Computed values

When GeMoSe3Te (Pm) (keeping the SnMoSe3Te lattice) is calculated with DFT-LDA, the mean density of states in a window of roughly ±0.2 eV centred on E_F is 0.500 states/eV per atom.
We ran GGA-PBEsol on HfNbCoSi2 (C2/m) (biaxial ε_∥ = -1.5%, (010) plane) and found that its mean density of states in a window of roughly ±0.2 eV centred on E_F is 0.579 states/eV per atom, its E_strain is 6.480 meV/atom and its ⟨σ_∥⟩ (tension positive) is -4.890 GPa.
When Al4GaN4As (I-4m2) is calculated with GGA-PBEsol (remark: doubtful), the mean density of states in a window of roughly ±0.2 eV centred on E_F is 0.127 states/eV per atom.
We ran DFT-LDA on Ca4Se3 (R-3m) (biaxial ε_∥ = +1.5%, (11-20) plane) and found that its mean density of states in a window of roughly ±0.2 eV centred on E_F is 0.194 states/eV per atom.
When WHfTe4 (Cm) is calculated with r2SCAN-L, the mean density of states in a window of roughly ±0.2 eV centred on E_F is 0.665 states/eV per atom.
When Ag2AuGa4 (C2/m) is calculated with GGA-PBEsol, the mean density of states in a window of roughly ±0.2 eV centred on E_F is 0.314 states/eV per atom, the VRH shear modulus G is 14.41 GPa, the VRH Young's modulus is 40.18 GPa, the Hill-averaged Poisson ratio is 0.395, the isotropic aggregate V_P is 2.986 km/s and the transverse sound velocity v_t of the polycrystalline aggregate is 1.247 km/s.
We ran GGA-PBEsol on Ba2Au4InSi3 (P-4m2) and found that its mean density of states in a window of roughly ±0.2 eV centred on E_F is 0.458 states/eV per atom, its VRH shear modulus G is 35.25 GPa, its VRH Young's modulus is 93.02 GPa, its elastic constant C11 is 130.6 GPa, its elastic constant C12 is 54.52 GPa and its elastic constant C13 is 70.11 GPa.
When full-Heusler MnCo2Al (biaxial ε_∥ = +1.5%, (001) plane) is calculated with r²SCAN, the mean density of states in a window of roughly ±0.2 eV centred on E_F is 0.732 states/eV per atom, the mean magnitude of the group velocity on the Fermi surface is 2.491 10⁵ m/s, the DOS spin polarization near E_F is -17.42 % and the largest single-site spin moment (m_max) is 3.152 μB.
When LaPdSi2 (Cmcm) (biaxial ε_∥ = +2.25%, (001) plane) is calculated with HISS+SOC (remark: doubtful: the k-mesh, or the interpolation on it, may be too coarse), the mean density of states in a window of roughly ±0.2 eV centred on E_F is 0.320 states/eV per atom.
When V3S2Te4 (P3m1) is calculated with HSE, the mean density of states in a window of roughly ±0.2 eV centred on E_F is 0.180 states/eV per atom, the DOS spin polarization near E_F is -33.81 % and the largest single-site spin moment (m_max) is 1.422 μB.
When CaSr2RhO5 (Immm) is calculated with r²SCAN, the mean density of states in a window of roughly ±0.2 eV centred on E_F is 0.279 states/eV per atom.
We ran r²SCAN on MgTi2TaO6 (R3) (biaxial ε_∥ = +0.8%, (0001) plane) (remark: doubtful: the average over energy may be far from the value at the Fermi level itself, and can even change the other way) and found that its mean density of states in a window of roughly ±0.2 eV centred on E_F is 0.430 states/eV per atom.
When WRuCo4 (F-43m) is calculated with LDA (VWN), the mean density of states in a window of roughly ±0.2 eV centred on E_F is 1.736 states/eV per atom, the DOS spin polarization near E_F is -39.62 % and the largest single-site spin moment (m_max) is 0.577 μB.
We ran r2SCAN+rVV10 on NbCuAl (Imma) and found that its mean density of states in a window of roughly ±0.2 eV centred on E_F is 0.478 states/eV per atom.
When Mn3Fe4Co (P2/m) (pressurized to 20 GPa) is calculated with GGA-PBEsol, the mean density of states in a window of roughly ±0.2 eV centred on E_F is 1.522 states/eV per atom, the DOS spin polarization near E_F is 19.90 % and the largest single-site spin moment (m_max) is 1.967 μB.
When CdIr2Ga2 (P4/mbm) is calculated with GGA-PBEsol, the mean density of states in a window of roughly ±0.2 eV centred on E_F is 0.261 states/eV per atom.